formula, space group, theory, long-wavelength birefringence in the independent-particle approximation with HSE06 bands, zero-frequency refractive index n(0) from HSE06 bands in the IPA
BiTaO4, Pnna, "HSE06 with independent particles, at long wavelengths", 0.034, 2.18
CuCoBr4, "I-4, #82", "HSE06 with independent particles, at long wavelengths", 0.153, 1.96
Na3Mg2SbS6, "C2/m, #12", "HSE06 with independent particles, at long wavelengths", 0.101, 2.26
YCuTe2, "P2/m, #10", "HSE06 with independent particles, at long wavelengths", 0.038, 3.07
CuV2O6, "P-1, #2", "HSE06 with independent particles, at long wavelengths", 0.243, 2.06
AgSnF6, "P-1, #2", "HSE06 with independent particles, at long wavelengths", 0.085, 1.49
Bi2TeO6, Cmce, "HSE06 with independent particles, at long wavelengths", 0.059, 2.20